Calculated properties

Calculations on As<sub>8</sub>Mg<sub>2</sub>Si<sub>5</sub> [P-42m] with r2SCAN yield a mean atomic volume of 22.6 Å³ per atom.
Calculations on Bi2O3 [Ia-3] with HSE06 yield a calculated direct band gap of 2.72 eV. Measurements on Bi2O3 (β, tetragonal, P-421c) find a band gap of 2.58 eV.
With r2SCAN, we obtain for the (110) face of Al<sub>2</sub>GeS [I-42d] an E<sub>vac</sub> − E<sub>VBM</sub> of 5.22 eV.
With r²SCAN+rVV10, we obtain for the (0001) surface of CsIn2Sb2 [P-3m1] an E<sub>vac</sub> − E<sub>F</sub> of 1.14 eV.
Calculations on the (111) face of Be<sub>2</sub>CoNi [P4/mmm] (non-spin-polarized) with r2SCAN yield a surface formation energy of 2.96 J m⁻².
Calculations on BeGe<sub>4</sub>O<sub>9</sub> [P6<sub>3</sub>] with HSE06 yield a calculated electronic band gap of 3.97 eV.
With r2SCAN, we obtain for B<sub>6</sub>CuSe<sub>2</sub> [Aea2] a magnetization M of 0.00 μ_B/atom.
With r²SCAN+U, we obtain for PbBiNiVO6 [R3] a magnetization M of 0.00 μ_B/atom.
Calculations on Li<sub>3</sub>Nb<sub>7</sub>Pd<sub>2</sub> [P4/mmm] with linear response in PBEsol yield an electron-phonon mass enhancement parameter λ of 0.65.
Calculations on the (201) surface of Y2Zr2N3 [C2/m] with r2SCAN yield a surface formation energy of 1.70 J m⁻².
With r2SCAN, we obtain for the (100) face of PtSr<sub>2</sub> [I4/mcm] a surface formation energy of 0.41 J m⁻².
Calculations on the (01-13) surface of Li3BaYMg2Sb4 [P3m1] with r2SCAN (remark: may be polar) yield a surface formation energy of 0.54 J m⁻².
Calculations on Ga<sub>2</sub>MgN<sub>4</sub>Si [Pmn2<sub>1</sub>] with r2SCAN yield a rigidity modulus of 113 GPa and a modulus of elasticity of 283 GPa.
With r2SCAN, we obtain for S<sub>5</sub>Sc<sub>6</sub> [C2/m] an E<sub>form</sub> of -1.93 eV per atom.
With r²SCAN+rVV10, we obtain for Pb2Te3 [C2/c] a mean atomic volume of 34.2 Å³ per atom.
With r2SCAN, we obtain for BiHf [Pnma] (remark: the magnetic order is undecided) a magnetization M of 0.10 μ_B/atom.